DFT results

harmonic transition-state theory on optB88-vdW//rev-vdW-DF2 run on the reaction Co(acac)3* → Co(CH3C(O)CHC(CH2)O)(acac)2* + H* on Si-terminated CoSi2(111) precovered with 16.1 Si per nm², 1.49 nm² cell, acac: acetylacetonate (remark: the same calculation in rev-vdW-DF2 missed its lab check on clean surfaces' barriers; may be too fast, as any rise to the separated fragments isn't counted) finished: base-10 logarithm of the forward reaction rate constant in s⁻¹ at 200 °C = -7.2, base-10 logarithm of the forward reaction rate constant in s⁻¹ at 300 °C = -3.6, base-10 logarithm of the forward reaction rate constant in s⁻¹ at 400 °C = -1.1, log₁₀ of the surface reaction probability per collision from the gas phase at 300 °C = -8.8
r²SCAN+rVV10 run on otherwise H-passivated (110) surface of Ge, band of the bend of SH bonded to Ge (one mode per cell) at the reacting site after the step H2S(g) → SH* + H* (at two bonded surface atoms (bare Ge and bare Ge)), 1.4 nm² supercell (remark: not checked against measurements; the product may have lower forms) finished: infrared intensity I⊥ (per cell, field perpendicular to the surface plane) = 0.3 km/mol
RPBE run on diffusion of the pair of substitutional S and a vacancy on Ni sites along the Σ5 (310)[001] symmetric tilt grain boundary in fluorite NiSi2 (remark: not checked against measurements; a path might leave an antisite behind; a lower path may exist) finished: [001] migration barrier = 2.52 eV, [1-30] migration barrier = 2.51 eV
r²SCAN-D4//ωB97X-D3(BJ) run on the gas-phase protolysis Ti(CH3)Cl3 + (CH3)3CNH2 → Ti((CH3)3CNH)Cl3 + CH4 (remark: the same calculation in ωB97M-V missed its lab check on transition metals' reaction enthalpies) finished: H(products) − H(reactants) at 298 K = -126.2 kJ mol⁻¹
r²SCAN run on MgAl2O4 spinel in Fd-3m, Sn substituting for Mg (Sn_Mg) finished: net atomic charge of Sn from Bader analysis, defect charge state +2 = 2.49 e, net atomic charge of Sn from Bader analysis, defect charge state +1 = 1.97 e, net atomic charge of Sn from Bader analysis, defect charge state 0 = 1.48 e
r²SCAN on HSE06 geometries run on m-HfO2, defect pair of S substituting for O and Lu substituting for Hf (S_O–Lu_Hf), charge 0, spin 1/2, on the O site with 3 Hf at a mean 2.08 Å, about C1 symmetry, nucleus: O with 2 Hf at 2.02 to 2.08 Å and 1 Lu at 2.17 Å, 3.06 Å from the atom with the most spin (remark: this charge is never the stable one) finished: ¹⁷O CQ = -1.15 MHz, net unpaired spin inside the atomic Voronoi polyhedron = 0.022 electrons
rev-vdW-DF2 run on AlH(CH3) adsorbed on the CH3O-precovered Al-terminated Al3Ta(110) surface (8.6 CH3O/nm²), 1.4 nm² surface supercell (remark: this method missed its lab check on clean surfaces; the surface itself rearranges; the layer rearranges into a lower form than its reference; an adsorbed state may be short-lived; the layer has a lower arrangement that the search missed) finished: reaction energy for formation from Al(s) and CH4(g) = 0.53 eV, change in E_ads with respect to the pristine surface (positive = less strongly bound) = 0.49 eV
rev-vdW-DF2 run on amorphous InGaZnO4 with 6.9 OH/nm², band of the Ga-O stretch of OH bonded to Ga and In (one mode per cell) at the reacting site before the step O-GaMe2* + H2O → O-GaMe(OH)* + CH4 (earlier: GaMe3 binds at O-H and loses Me as CH4), 1.2 nm² supercell (remark: one small patch, and a learned potential made the glass) finished: mean bond length ⟨r⟩ of the stretching bonds = 1.904 Å